DFT results

formula  symmetry  case  functional  remark  result  experimental value
PdPt$_{5}$Si$_{3}$  C2, monoclinic  Ni$_{Pd}$ defect, substituted fraction x = 1/4  GGA-PBE  -  substitution energy E$_{sub}$ 0.36 eV  -
BrKO$_{4}$  I4$_{1}$/a, tetragonal  (001) slab, 13.0 Å slab  RPBE  -  electron affinity (EA) 3.96 eV  -
iron pyrite (FeS$_{2}$)  -  (001) slab, 7.9 Å slab  DFT-LDA  doubtful  calculated electronic band gap 0.41 eV  -
Al$_{2}$AsIn$_{2}$P$_{3}$  Cmm2, orthorhombic  -  GFN1-xTB (tight binding)  -  average volume per atom 23.7 Å3/atom  -
BiGe$_{2}$Sb$_{3}$Te$_{8}$  Pm, monoclinic  -  rev-vdW-DF2  -  lattice parameter a 7.448 angstrom; b 4.301 angstrom; unit-cell edge length c 14.01 angstrom; density 6.539 g/cc; mean nearest-neighbor separation 2.996 angstrom; interaxial angle β in the conventional cell 100.1 degrees  -
AlB$_{4}$GaN$_{6}$  Cm, monoclinic  -  GGA-PBEsol  -  calculated maximum gap around the Fermi energy 4.218 eV; calculated occupied-unoccupied gap 4.218 eV  -
AlGaP$_{2}$  P1, triclinic  Ge$_{Ga}$ defect (site 1 of 4), substituted fraction x = 1/8  PET-MAD-S 1.6 (machine-learned potential)  -  substitution energy E$_{sub}$ 1.06 eV  -
AsPTa  C2/m, monoclinic  -  GGA-PBEsol  -  average volume per atom 16.7 Å3/atom  -
beta-I$_{2}$Pt  P2$_{1}$/c, monoclinic  (010) slab, 8.5 Å slab  RPBE  -  ionisation energy 5.38 eV  -
Ta2ZrN3  P-6m2  Cl substituting for N (site 3 of 4), 5.56% Cl  GGA-PBEsol  -  N(E) within ~0.4 eV of E$_{F}$ 0.408 states/eV per atom  -
Mg$_{2}$Sn  P$\bar{6}$2m, hexagonal  (10$\bar{1}$0) slab, 4.9 Å slab  DFT-LDA  -  calculated electronic band gap 0.00 eV  bulk Mg2Sn (Fm-3m): band gap 0.2 eV
L10 FeNi  -  (101) slab, 10.1 Å slab  PW91  -  WF 4.83 eV  -
Sr2SeS  P4/nmm  -  PBE+D3(BJ)  -  calculated maximum gap around the Fermi energy 2.366 eV; calculated occupied-unoccupied gap 2.366 eV  -
L11 PdPt  -  (11$\bar{2}$0) slab, 5.6 Å slab  r²SCAN  doubtful: it includes the strain energy of another functional's geometry  surface energy σ 2.01 J/m^2  -
wurtzite AlP  P6$_{3}$mc, hexagonal  (11$\bar{2}$0) slab, 9.7 Å slab  WC  -  ionisation energy 5.86 eV  -
wurtzite MgTe  -  (10$\bar{1}$0) slab, 16.0 Å slab  r²SCAN  doubtful: it includes the strain energy of another functional's geometry  surface energy σ 0.35 J/m^2  -
3R-CuInO$_{2}$  -  (10$\bar{1}$0) slab, 3.9 Å slab  GGA-PBE  -  surface energy σ 1.14 J/m^2  -
CaNi$_{2}$O$_{4}$  C2/c, monoclinic  V$_{Ca}^{0}$ defect, supercell of 28 atoms  GGA-PBEsol  -  mean outward NN displacement Δr around the defect 0.261 angstrom; largest atomic shift in the host crystal 1.169 angstrom  -
monoclinic HNaO  -  (010) slab, 15.2 Å slab  r2SCAN+D3(BJ)  -  ionisation energy 4.15 eV  -
Mn$_{2}$Se$_{4}$Zn  I4$_{1}$/amd, tetragonal  Mg$_{Zn}$ defect, substituted fraction x = 1/4  SCAN  doubtful: it includes the strain energy of another functional's geometry  substitution energy E$_{sub}$ -1.17 eV  -
MoNTi  P3m1, trigonal  (11$\bar{2}$0) slab, 4.5 Å slab  GGA-PBEsol  -  surface energy σ 2.84 J/m^2  -
TiSnSe4  C2/m  sheet, 1 layer  PBE+D3(BJ)  -  N(E) within ~0.2 eV of E$_{F}$ 0.213 states/eV per atom  -
AlGeNa  P4/nmm, tetragonal  (100) slab, 4.2 Å slab  GGA-PBEsol  -  mean nearest-neighbor separation 2.631 angstrom; film thickness t from the outermost nuclear positions 2.270 angstrom; minimum interatomic distance 2.485 angstrom  -
Au$_{2}$Y$_{3}$  P4/mbm, tetragonal  (100) slab, 4.0 Å slab  r²SCAN  doubtful: it includes the strain energy of another functional's geometry  surface energy σ 1.26 J/m^2  -
Sb$_{4}$SeTe$_{5}$  Cm, monoclinic  -  PET-OMat-S (machine-learned potential)  -  G$_{VRH}$ 8.04 GPa; polycrystalline Young's modulus (Hill) 19.98 GPa  -
WMoSTe3  P3m1  Nb substituting for Mo, 1 in 4  DFT-LDA  doubtful: it includes the strain energy of another functional's geometry  substitution energy E$_{sub}$ -0.91 eV  -
Al$_{5}$InN$_{6}$  R3, rhombohedral  V$_{Al}^{0}$ defect (site 2 of 3), supercell of 24 atoms  AM05  doubtful  net spin magnetic moment per cell 0.444 Bohr magnetons; maximum spin magnetic moment on a single atom 0.100 Bohr magnetons  -
m-GaTe  -  nanosheet, 1 monolayer  PBE+D3(BJ)  doubtful: the k-mesh, or the interpolation on it, may be too coarse  mean nearest-neighbor separation 2.554 angstrom; vertical distance between the top and bottom atoms 5.467 angstrom; lattice parameter a 4.199 angstrom; b 23.25 angstrom  -
Cl$_{3}$IK$_{4}$Na$_{4}$O$_{2}$  Amm2, orthorhombic  -  MACE-MPA-0 (machine-learned potential)  doubtful: the cell and its end members may not have kept one structure  energy relative to the composition-weighted average of K$_{2}$Na$_{2}$OI$_{2}$ and K$_{2}$Na$_{2}$OCl$_{2}$ in their I4/mmm forms 7.857 meV atom⁻¹  -
GaAlAsSb  Pmm2  neutral Ga-on-Al antisite, 32-atom cell, from the pure elements  GGA-PBE  -  energy of formation 0.13 eV  -
GeO$_{4}$Si  P2$_{1}$, monoclinic  (001) slab, 14.1 Å slab  HSE06@PBE  -  calculated electronic band gap 4.89 eV  -
Al$_{2}$N$_{5}$Sc$_{3}$  Immm, orthorhombic  (010) slab, 8.9 Å slab  DFT-LDA  -  electron affinity (EA) 3.66 eV  -